Calculated properties

* shorted FeCAP made of (001)-oriented Pca21 ZrO2 and (111)-oriented, titanium-terminated TiN electrodes, 8 cation planes thick, rock-salt TiN strained to fit the film, abrupt single-domain model, polarization counted from cubic fluorite, with 1/2 H added for each outermost cation at its top interface, polarized toward the top interface: TASK on r2SCAN+rVV10 geometries (remark: the same calculation in HSE06 missed its lab check) electron barrier Φe at the interface with negative bound polarization charge 1.08 eV, electron Schottky barrier height with polarization pointing toward the interface 0.84 eV, φBp at the interface where P points from the electrode into the film 4.05 eV, φBp at the interface where P points from the film into the electrode 4.29 eV
* bare Mo(110), N atom (bonded to 2 C and Hf, and to Mo of the surface) of intact adsorbed HfCp(NMe2)3, coverage 0.89 per nm²: PBEsol ΔSCF on r2SCAN+rVV10 geometries (remark: its lab check passed, but had no case like this; partly dissociated, with a bond stretched by over 18%) N 1s core-level binding energy (CLBE, Fermi-level reference, aligned to one measured peak) 398.65 eV
* gas-phase reaction of Pt(acac)2 with SiH2Cl2 to form Pt(SiHCl2)(acac) and acetylacetone (Hacac), Hacac: acetylacetone (enol), acac: acetylacetonate: ωB97X-D3(BJ) new H–O bond length in the second product 1.01 angstrom, H-O Mayer BO (bond formed, product 2) 0.86
* shorted capacitor of polar (Pca21) Hf0.5Zr0.5O2 (001) on Ti-ended TiN(111) and under Mo(110), 8 cation planes thick, ordered alloy, rock-salt TiN and bcc Mo strained to fit the film, abrupt single-domain model, polarization counted from cubic fluorite, polarized away from the top interface: spin-polarized r2SCAN+rVV10 on geometries relaxed without spin (remark: the same calculation in HSE06 missed its lab check; the film became distorted at an interface) electron barrier Φe at the interface with negative bound polarization charge 1.47 eV, electron Schottky barrier height with polarization pointing toward the interface 0.38 eV, φBp at the interface where P points from the electrode into the film 3.09 eV, φBp at the interface where P points from the film into the electrode 4.18 eV
* gas-phase dissociative ionization e⁻ + Zr(NMe2)3(OSiH3) → Zr(NMe2)2(OSiH3) + NMe2⁺ (rearranged) + 2 e⁻: PBE0-D3(BJ)//ωB97X-D3(BJ) (remark: not checked against measurements) thermochemical onset at 0 K 9.53 eV
* aqueous equilibrium [Ag(C2H4NO2)(H2O)3] + C2H4NO2⁻ ⇌ [Ag(C2H4NO2)2]⁻ + 3 H2O, ligand, in any protonation state: glycinate: DLPNO-CCSD(T)/CBS//B3LYP-D4 plus ωB97M-V/SMD solvation with no outer waters (remark: the same calculation in ωB97M-V/SMD missed its lab check; the method's mean absolute error on like measurements is 9.5 log units) common logarithm of the equilibrium binding constant at 25 °C 10.9
* the gas-phase dissociative electron attachment e⁻ + LaCp2(SiH3) → LaCp(SiH3)⁻ + Cp: r2SCAN-D4//ωB97X-D3(BJ) (remark: not checked against measurements; a ground state's spin is unsure) thermochemical onset at 0 K 3.33 eV
* amorphous In-Ga-Zn-O (In:Ga:Zn = 2:1:2), O atom (bonded to 2 In and 2 Zn at 2.03 to 2.18 Å), no defects, quench #5: LAK on r2SCAN geometries (remark: such values missed their lab check; a learned potential made the glass) NQCC C_Q for ¹⁷O -2.82 MHz
* single Pt adatom on 3% biaxially tensile-strained Rh(111): r2SCAN+rVV10 (remark: not checked against measurements; the slab's magnetism may be an artefact) adatom migration barrier for hopping in the most favourable direction 0.172 eV
* Ti2AlC (P63/mmc), Na migration by the vacancy mechanism, on Al's site, paired with a vacancy of Al: optB86b-vdW on r2SCAN geometries (remark: not checked against measurements; a structure wasn't relaxed in its final electronic state; activation energies built on it missed their lab check) migration barrier within the (001) plane 0.77 eV, peak energy of the highest impurity–vacancy exchange step, measured from the most strongly bound impurity–vacancy pair 0.40 eV
* the reaction SiI3CH3* → SiI2CH3* + I* on Si-terminated Mo5Si3(110): r2SCAN+rVV10//rev-vdW-DF2 (remark: the same calculation in rev-vdW-DF2 missed its lab check; DFT didn't follow the whole path) activation barrier relative to the adsorbed reactant 0.19 eV, apparent activation energy relative to the gas-phase reactant -0.69 eV
* 3-atom Zn cluster on the bare GaN(10-10) surface, no chemical reaction with the support: rev-vdW-DF2 (remark: the same calculation in r2SCAN+rVV10 missed its lab check; the flat form isn't level) E(heaped or upright) − E(flat-lying) 0.45 eV
* amorphous In-Ga-Zn-O (In:Ga:Zn = 2:3:1), O atom (bonded to 2 In and 1 Ga; 2.52 Å from the defect) at an O vacancy holding two H (charge 0; as two H on metals; the missing O was bonded to 1 In, 2 Ga and 1 Zn; nearest metals Ga at 2.0 Å, Ga at 2.2 Å, In at 2.3 Å, Zn at 2.8 Å and Ga at 3.4 Å): r2SCAN meta-GGA (remark: not checked against measurements; a learned potential made the glass; with the core hole its sign may differ) initial-state contribution to the O 1s binding energy shift from the average over O atoms in the defect-free film -0.11 eV, defect-induced initial-state shift in the O 1s binding energy of the same atom -0.07 eV
* MgZn3Se4 (P-43m), Ni on Mg's site, an ordered alloy: HSE06 hybrid DFT (remark: this method missed its lab check on levels) zero-phonon line for hole capture in charge state -1 2.00 eV, reorganization energy for hole capture by the q = -1 defect 0.24 eV, average phonon energy for hole capture in charge state -1 22 meV, Huang–Rhys factor (lower bound) for hole capture in the -1 charge state 11.0, classical NMP hole-capture barrier (initial charge state -1) 3.23 eV, PL peak position for radiative hole capture by the -1 charge state 1.76 eV
* CoSi2 (Fm-3m), Cr interstitial: PBEsol on r2SCAN geometries (remark: not checked against measurements) solution energy of Cr relative to bulk Cr -0.57 eV
* nitrided SiO2 on (001) silicon, Si atom (bonded to 4 O at 1.61 to 1.63 Å; bonded to the added O; 5.7 Å into the amorphous SiO2 from the other interface) at a Si dangling bond (backed by three O) with added OH (charge 0; 5.4 Å into the amorphous SiO2 from the interface) in a stack: HSE06 hybrid DFT (remark: one small model of the interface) ground-state IAO charge of Si 1.83 e